FeTlNaBr₅ (C2/c) | r2SCAN+U+rVV10 | DOS effective mass md* of the conduction band 11 m0 | Nc at 300 K 9.6e+20 per cm³ | energy separation to the next conduction band of the same spin 0.01 eV | hole eff. mass 13 m0 | valence-band density-of-states effective mass 10 m0 | hole effective density of states (Nv) at 300 K 8.3e+20 per cm³
NpNa₂GeTe₄ (P2/m) | r2SCAN+rVV10 shifted to the HSE06 gap | long-wavelength index of refraction 3.24 | ε∞ 10.5 | RI at 589 nm 3.60 | birefringence in the long-wavelength limit 0.588 | birefringence at 589 nm 0.776 | threshold energy for direct absorption of 1 per micrometer 0.87 eV